Computed values

Mg2Mo3O8 in P63mc, Cr on Mg's site, site 2b at 1/3 2/3 0 | r2SCAN with HSE06 band edges (remark: further charges may be stable) | transition level above valence band (+3/+2): 0.57 eV | transition level below conduction band (+3/+2): 1.33 eV | transition level above valence band (+2/+1): 0.76 eV | transition level below conduction band (+2/+1): 1.15 eV | transition level above valence band (+1/0): 1.27 eV | transition level below conduction band (+1/0): 0.63 eV
AgCuS (silver copper sulfide) in Pnma, substitutional Cl impurity at the S site ($\mathrm{Cl_{S}}$) | DD-RSH-CAM | transition level above valence band (+1/-1): 1.00 eV | transition level below conduction band (+1/-1): 0.35 eV
tungstenite (tungsten disulphide) in P6$_3$/mmc, vacancy on the S sublattice adjacent to a vacancy on the S sublattice ($\mathrm{V_{S}}$–$\mathrm{V_{S}}$) | hybrid DFT (HSE06) | transition level above valence band (0/-1): 0.99 eV | transition level below conduction band (0/-1): 0.52 eV
Ca$_3$Ge$_2$P$_4$ (100) surface in P2$_1$/c, terminated by Ca (out of CaGe), with a half layer of P, Ge, 2 Ca, Ge (out of CaGe) and P beneath, from the bulk band edges | DFT (r2SCAN) | electron affinity: 1.01 eV
AgZn$_3$GaS$_5$ in P1, vacancy on the Ga sublattice ($\mathrm{V_{Ga}}$), Wyckoff position 1a (0.01, 0.19, 0.6) | r2SCAN with HSE06 band edges (remark: further charges may be stable) | zero phonon line (electron capture at charge -2): 1.03 eV | relaxation energy (electron capture at charge -2): 0.32 eV | mean phonon energy (electron capture at charge -2): 26 meV | lower bound on the Huang Rhys factor (electron capture at charge -2): 12.3 | classical barrier to nonradiative capture (electron capture at charge -2): 0.39 eV | emission peak if radiative (electron capture at charge -2): 0.71 eV
MgGeS$_3$ in P2$_1$/c | r2SCAN+rVV10 | nearest neighbours (Ge–S): 2.21 Å | nearest neighbours (Mg–S): 2.49 Å
alpha-stannous oxide in P4/nmm, substitutional In impurity at the Sn site adjacent to a substitutional N impurity at the O site ($\mathrm{In_{Sn}}$–$\mathrm{N_{O}}$) | hybrid DFT (HSE06) | binding energy (positive if they attract) (In_Sn(-1) + N_O(-1) + 2 h⁺ → In_Sn–N_O(0)): 0.28 eV | binding energy (positive if they attract) (In_Sn(-1) + N_O(-1) + h⁺ → In_Sn–N_O(-1)): 0.04 eV | binding energy (positive if they attract) (In_Sn(-1) + N_O(-1) → In_Sn–N_O(-2)): -0.40 eV
YMnGe (001) surface in Pnma, terminated by a half layer of Mn, with a half layer of Mn and Ge beneath | DFT (r2SCAN) | surface energy: 1.41 J/m2
diamond-cubic silicon, Sb interstitial migration, q=+1 | DFT (r2SCAN) (remark: In r2SCAN a form with the displaced host atom further from the guest, or the host further rearranged, lies up to 0.3 eV below the lowest compact form) | migration barrier (in all three dimensions): 1.03 eV
HgZn3Se4 in Pmn21, Li on Zn's site, site 4b at 0.25 0.34 0.49 | hybrid DFT (HSE06) | transition level above valence band (0/-1): 0.06 eV | transition level below conduction band (0/-1): 1.63 eV
zinc-blende GaAs in F-43m, Cu on Ga's site next to Te on As's site | DFT (r2SCAN) | lowest energy found relative to the nearest pair (charge -1, 4.7 Å apart): 0.35 eV
C-type yttria, substitutional Ca impurity at the Y site adjacent to a substitutional Si impurity at the Y site ($\mathrm{Ca_{Y}}$–$\mathrm{Si_{Y}}$) | DFT (r2SCAN) | transition level above valence band (+1/0): 0.35 eV | transition level above valence band (0/-2): 4.25 eV
CaAl$_4$S$_7$ in Pmn2$_1$, vacancy on the Ca sublattice ($\mathrm{V_{Ca}}$), under the most favorable growth conditions for the defect | r2SCAN with HSE06 band edges (remark: further charges may be stable) | formation energy with Fermi level in mid gap: 0.07 eV
Cu$_2$SiS$_3$ (100) surface in Cmc2$_1$, CuS-terminated, with SiS beneath | DFT (r2SCAN) | calculated gap at face: 1.54 eV
BiOSe in I4/mmm, (112) surface, ending in Bi over Se, from the bulk band edges | hybrid DFT (HSE06) | ionization energy: 4.90 eV
Mg$_{0.875}$Cr$_{0.125}$S in Fm$\bar{3}$m, randomly substituted solid solution | hybrid DFT (HSE06) | calculated band gap: 2.08 eV